Calculated properties

| compound | space group | functional | remark | result |
|---|---|---|---|---|
| hexagonal Zr3Zn2O8 | P6_3mc | HSE06 | - | calculated least direct gap 5.02 eV; calculated band gap with spin-orbit coupling 4.95 eV |
| cubic InEu3O | Pm-3m | r2SCAN | the magnetic order is undecided | largest atomic moment 6.67 μB; magnetisation 0.00 T; size of the spin polarisation at Fermi level 0.00 %; lead of parallel spins over the best other order -1 meV per magnetic atom |